DFT results

K3NaS4O10 (Pm) by r2SCAN+D3(BJ) => lowest optical phonon at the zone centre (negative if imaginary) -47.58 cm⁻¹, mean electronic relative permittivity 2.490, long-wavelength refractive index (mean over directions) 1.578
AlZnPS (R3m), +2% biaxial strain parallel to (10$\bar{1}$0), zero out-of-plane strain by DFT-HSE06 => calculated smallest direct gap 2.892 eV
Si$_{3}$C$_{2}$ (Cm), ε$_{biax}$ = -1.6% in the (001) plane by DFT-HSE06 => calculated band gap 0.00 eV
PdV$_{5}$ (Cmmm) by DFT-r2SCAN => calculated band gap 0.00 eV
delafossite PdCoO2 (R-3m), -0.8% biaxial strain in the (10-10) plane by DFT-PBEsol => volume 10.0 Å³/atom
GaOsNbMg (F$\bar{4}$3m) by DFT-r2SCAN => electron effective mass 0.36 m_e
SrCd2GeSi (#42) by PET-OMAD-S (machine-learned potential) => highest zone-centre vibration of the computed cell 328.1 cm⁻¹
HfSrSb (I4/mmm) by MACE-MPA-0 (machine-learned potential) (remark: without LO-TO splitting) => highest zone-center phonon 136 cm-1